Simulation summary

Within DFT-r2SCAN, Nb2BS [P63/mmc] is found to have a formation energy from the elements of -1.0 eV atom⁻¹. Within DFT-PBEsol, the (3-2-12) surface plane of La3Pd4 [R-3] is found to have a surface formation energy of 1.0 J m-2.